{"formula": "trigonal magnesium zinc nitride (MgZn2N2)", "sg": "P-3m1, no. 164", "case": "(11-20)-oriented surface, 8.3 Å film", "xc": "WC", "remark": "doubtful: the gap is so narrow that the bands may be crossed or inverted", "theoretical minimum direct band gap [eV]": 0.137}
{"formula": "At2Cd", "case": "neutral astatine vacancy in a sheet, 36-atom cell", "xc": "TASK", "vacuum work function [eV]": 3.07}